Calculated properties

Within r2SCAN+rVV10, one Ni atom on suspended single-layer 1H-MoS<sub>2</sub> containing one Mo vacancy (remark: not checked against measurements; leaving the opening costs more) is found to have a barrier to pass through the sheet from where it lands of 0.14 eV.

Within PBE0-D3(BJ)//ωB97X-D3(BJ), bond scission in a free GeH(CF<sub>3</sub>) molecule to form GeH and CF<sub>3</sub> (remark: not checked against measurements) is found to have a bond dissociation energy at 0 K of 2.56 eV.

Within PBEsol on rescaled r2SCAN geometries, an isolated 1.78 nm thick (111) slab of Ir [Fm-3m] (slab of 8 atomic layers, ordered O adlayer (7.8 atoms/nm²) on the top surface, 300 K, transport along [10-1]) (remark: not checked against measurements) is found to have a ballistic conductance per width (Fermi level shifted by -0.2 eV) of 33.1 G₀/nm, a ballistic conductance per width (Fermi level shifted by -0.1 eV) of 32.2 G₀/nm, a ballistic conductance per width (Fermi level shifted by +0.1 eV) of 31.6 G₀/nm and a ballistic conductance per width (Fermi level shifted by +0.2 eV) of 31.3 G₀/nm.

the reaction Rh(EtCp)* + O* → Rh* + cyclo[C(CH2CH3)(O)CHCHCHCH]* on Rh(111) was studied in rev-vdW-DF2 (remark: the saddle is only one stage's, and another may be higher; a much lower path may exist; DFT didn't follow the whole path), where its Rh-C distance in the transition state (breaking bond) equals 2.05 Å, its C-O distance in the transition state (forming bond) equals 1.94 Å, its magnitude of the transition state's imaginary frequency (rigid slab) equals 395 cm-1, its net Bader charge on the adsorbate in the transition state equals -0.55 e and its zero-point correction to the forward barrier equals -0.07 eV.

interstitial H in amorphous In-Ga-Zn oxide (In:Ga:Zn = 2:2:1) was studied in HISS (remark: a learned potential made the glass; not checked against measurements), where its standard deviation over sites of the lowest single-hop barrier (charge +1, the proton moves to another O) equals 0.23 eV.

the surface reaction TiCl<sub>4</sub>* + SiCl<sub>3</sub>* ⟶ TiCl<sub>3</sub>* + SiCl<sub>4</sub>* on the Si-terminated C54-TiSi<sub>2</sub>(111) slab was studied in harmonic transition-state theory on r2SCAN+rVV10//rev-vdW-DF2 (remark: the same calculation in rev-vdW-DF2 missed its lab check on barriers; further bonds break past the saddle), where its log10 of the forward rate constant in s⁻¹ (200 °C, per site at unit coverages) equals 1.7, its log10 of the forward rate constant in s⁻¹ (300 °C, per site at unit coverages) equals 3.6, its log10 of the forward rate constant in s⁻¹ (400 °C, per site at unit coverages) equals 5.0 and its log10 of the backward rate constant in s⁻¹ (300 °C, per site at unit coverages) equals 7.8.

Within r2SCAN, the MnP-type NiSi(010) / 7 atomic planes of N-terminated rock-salt TiN(111) / bcc W(110) junction (bottom-to-top order, commensurate at 4:15:16 surface unit cells, ≤4.1% strain, close-packed directions aligned) (remark: this method missed its lab check; an idealized interface; a lower structure may exist) is found to have a work of adhesion (between the lower NiSi and the TiN) of 2.60 J/m² and a work of adhesion (between the TiN and the upper W) of 4.81 J/m².

Butylphosphonic acid adsorbed on methylated amorphous SiO<sub>2</sub> with 2.8 Si-CH<sub>3</sub>/nm² and 1.4 OH/nm² (model of SiOCH) (A = 1.45 nm² per cell) was studied in r2SCAN+rVV10 (remark: one patch of a glass that a learned potential made; the slab may have a lower form), where its change in the cell's dipole moment on adsorption (positive if its positive end points outward) equals 0.06 e Å, its zero-point correction to the adsorption energy equals 0.07 eV and its harmonic entropy of adsorption (250 °C, 1 bar) equals -218 J/(mol K).

the gas-phase reaction TaH5 → TaH4 + H was studied in ωB97M-V//PBE0-D3(BJ) (remark: not checked against measurements), where its bond dissociation enthalpy at 298 K equals 258.7 kJ/mol, its Gibbs energy of reaction at 298 K and 1 bar equals 227 kJ/mol, its Gibbs energy of reaction at 500 K and 1 bar equals 205 kJ/mol and its Gibbs energy of reaction at 700 K and 1 bar equals 182 kJ/mol.

A Ga atom (bonded to 4 O at 1.82 to 1.91 Å) in amorphous InGaZnO4 of low density (5.53 g/cm³) (defect-free, quenched sample 2) was studied in r2SCAN with semicore states (remark: such values missed their lab check; a learned potential made the glass), where its quadrupole coupling C_Q of ⁷¹Ga equals -18.5 MHz.

Within LC-ωPBE-D3(BJ)/SMD//B3LYP-D4, Si–Si bond scission in Si(SiH<sub>3</sub>)F<sub>2</sub>-SiH<sub>3</sub> (Si cluster model) by aqueous HF in the presence of HCl (microsolvated by 3 additional waters, 1 M etchant with its components preassociated, direct no-adduct channel other than the lowest identified) (remark: this method missed its lab check) is found to have a Gibbs energy barrier at 25 °C (largest rise from the reactants or any minimum reached first) of 124.9 kJ/mol.

Within r2SCAN, an O atom (bonded to 1 In and 3 Ga; 3.96 Å from the defect) at interstitial H (charge -1; as H on metal; nearest metals In at 1.9 Å, In at 1.9 Å, Ga at 2.5 Å, Ga at 2.6 Å and In at 3.2 Å) in indium gallium oxide (amorphous, 2 In per 1 Ga) (remark: not checked against measurements; a learned potential made the glass; usually not the lowest form at this charge; includes a lasting rearrangement of the glass; without the cell's charged background, about 0.2 eV higher per unit of positive charge; with the core hole its sign may differ) is found to have an initial-state O 1s binding-energy shift (relative to its element's mean in the defect-free film) of 0.21 eV and an initial-state O 1s binding-energy shift (relative to the same atom without the defect) of -0.26 eV.

The (0001) triple Shockley stacking fault with Zhdanov notation (9,3) in C1 Si1 [P6<sub>3</sub>mc] (6H, Zhdanov sequence towards the Si face, periodic images of the fault 60 Å apart) was studied in r2SCAN (remark: not checked against measurements), where its calculated band gap narrowing equals 0.592 eV, its valence band edge relative to the perfect crystal's equals 0.044 eV and its conduction band edge relative to the perfect crystal's equals -0.548 eV.

the precursor complex for gas-phase conversion of HfCl<sub>4</sub> and Si(CH<sub>3</sub>)(OSiH<sub>3</sub>)<sub>3</sub> into Hf(CH<sub>3</sub>)Cl<sub>3</sub> and SiCl(OSiH<sub>3</sub>)<sub>3</sub> (singlet; second reactant: a molecular model of a methyl; surface modeled: a low-k organosilicate) was studied in ωB97X-D3(BJ), where its entropy at 298 K and 1 bar relative to the separated reactants equals -184.8 J/(mol K), its Hf-O distance (additional bond between the two reactants) equals 2.30 Å, its Hf-O Mayer bond order (additional bond between the two reactants) equals 0.32 and its total Hirshfeld charge on the first reactant's atoms equals -0.11 e.

Within B2GP-PLYP-D3(BJ)//ωB97X-D3(BJ), the gas-phase ion-pair formation e⁻ + MoCl4(OEt) → MoCl4⁻ + OEt⁺ (rearranged) + e⁻ (remark: not checked against measurements) is found to have a thermochemical threshold energy at 0 K of 6.18 eV.

gaseous TaF2(OH)⁺ (doublet, cation of: difluoro(hydroxo)tantalum) was studied in ωB97X-D3(BJ), where its Hirshfeld charge on the Ta atom equals 1.23 e, its Hirshfeld charge on each F atom equals -0.13 e, its Hirshfeld charge on the hydroxo ligand equals 0.03 e, its Hirshfeld spin population on the Ta atom equals 0.98, its Hirshfeld spin population on each F atom equals 0.01 and its Hirshfeld spin population on the hydroxo ligand equals 0.01.

C on N's site next to a vacancy of O in Si2N2O [Cmc21] (charge 0, spin 1/2, about C1 symmetry, nucleus: Si with 1 O at 1.63 Å, 2 N at 1.72 Å and 1 C at 1.82 Å, 1.82 Å from the atom with the most spin) was studied in PBEsol on HSE06 geometries (remark: the isotropic part lacks core polarization), where its isotropic ²⁹Si hyperfine coupling a equals 30.4 MHz and its axial ²⁹Si hyperfine coupling b (A∥ = a + 2b) equals 0.65 MHz.

Within LAK, YB<sub>12</sub> (yttrium boride) [Fm-3m] (r2SCAN lattice parameters and atomic positions) is found to have a product ρλ of resistivity and mean free path (constant mean free path) of 18.7 ×10⁻¹⁶ Ω m².

Within r2SCAN+rVV10, an α-In2Se3-type monolayer of Ga2Se3 (at -2% biaxial strain, uniform polarization reversal at fixed lattice) (remark: not checked against measurements) is found to have a switching barrier of 70.53 meV per 5-atom cell.

Within r2SCAN, an O atom (bonded to 1 In, 2 Ga and 1 Zn; to 2 Ga and 1 Zn without the defect; 3.84 Å from the defect) at an O vacancy (charge +2; the missing O was bonded to 2 In and 1 Zn; nearest metals In at 2.1 Å, In at 2.4 Å, Zn at 2.7 Å, Ga at 3.1 Å and Zn at 3.4 Å) in In-Ga-Zn oxide (amorphous, 2:1:2 metal atomic ratio) (remark: such values missed their lab check; a learned potential made the glass) is found to have a quadrupole coupling C_Q of ¹⁷O of 2.53 MHz and a field-gradient asymmetry η of 0.32.

The etch step (*Ge)(*Si)(*SiH)SiH + HCl(g) → (*Si)(*SiH)SiHCl + *GeH (HCl breaking the Si-Ge back bond; Ge in place of one of the site's Si neighbours) on dimer-reconstructed Si(100)-(2×1) surface with each dimer atom capped by one H (surface area of 1.18 nm² per cell) was studied in transition-state theory on ωB97M-V//r2SCAN+rVV10 (remark: r2SCAN+rVV10 missed its lab check on barriers; a lower path may exist), where its log10 of the rate of crossing the barrier in s⁻¹ (from the gas at 1 Torr, per free site, 25 °C) equals -19.0, its log10 of the rate of crossing the barrier in s⁻¹ (from the gas at 1 Torr, per free site, 250 °C) equals -9.5, its log10 of the rate of crossing the barrier in s⁻¹ (from the gas at 1 Torr, per free site, 600 °C) equals -4.3, its log10 of the rate constant of crossing the barrier in s⁻¹ (from the adsorbed state, 25 °C) equals -12.8 and its log10 of the rate constant of crossing the barrier in s⁻¹ (from the adsorbed state, 250 °C) equals -2.2.

An In atom (bonded to 5 O; to 6 O without the defect; 2.10 Å from the defect) at an O vacancy holding one H (charge -1; as H on metal; the missing O was bonded to 3 In; nearest metals In at 1.5 Å, In at 2.1 Å, In at 2.4 Å, Zn at 2.4 Å and In at 3.6 Å) in indium zinc oxide (amorphous, 2 In per 1 Zn) was studied in LAK on r2SCAN geometries (remark: such values missed their lab check, which had only other elements; a learned potential made the glass; it may ionize in a larger cell; metals trap two of the electrons, and in HSE06 such forms are almost never as stable as charge +1; includes a lasting rearrangement of the glass), where its quadrupole coupling C_Q of ¹¹⁵In equals -270 MHz.

An O atom (bonded to 4 In; 3.45 Å from the defect) at interstitial H (charge -1; as H on metal; nearest metals In at 1.9 Å, In at 2.2 Å, In at 2.5 Å, In at 3.4 Å and In at 3.6 Å) in In-Ga-Zn oxide (amorphous, 10:1:1 metal atomic ratio) was studied in HSE06 on r2SCAN geometries (remark: such values missed their lab check; a learned potential made the glass; usually not the lowest form at this charge; includes a lasting rearrangement of the glass), where its quadrupole coupling C_Q of ¹⁷O equals 1.12 MHz.

Within ωB97M-V//ωB97X-D3(BJ), the splitting of a free AsHI molecule into neutral AsH and I fragments (remark: not checked against measurements) is found to have a bond dissociation energy at 0 K of 1.97 eV.